First-principles data

amorphous Zr2Al2O7 with one added Rh atom, charge +2, mean over cells' lowest sites; r²SCAN (remark: a learned potential made the glass); Bader effective charge of Rh, positive for electron loss 0.96 e; net spin moment 1 μ_B
amorphous Ta3N5 with one added Rh atom, charge -1, mean over cells' lowest sites; r²SCAN (remark: a learned potential made the glass; charge or spin leaves the guest in some cells); Bader effective charge of Rh, positive for electron loss 0.24 e; net spin moment 0.0 μ_B
titanium trialuminide (TiAl3) (space group I4/mmm), vacancy-assisted Rh migration, starting from Rh on Al's site and a vacancy of Al, whose lowest pair has Rh moved to Ti's site; r²SCAN; Bader atomic charge of rhodium in the transition-state configuration -1.76 e; local magnetic moment on Rh in the transition state 0 μ_B; V_rel (saddle point) -6.6 Å3; minimum Rh-Al distance at the transition state 2.57 Å; minimum Rh-Ti distance at the transition state 2.58 Å
intermetallic Ru2Al3 (space group I4/mmm), Rh_Ru; r²SCAN; QTAIM atomic charge q(Rh) -2.58 e; atomic magnetic moment of rhodium 0 μ_B; defect relaxation volume 0.0 Å3; shortest Rh-Al interatomic distance 2.53 Å; shortest Rh-Ru interatomic distance 3.01 Å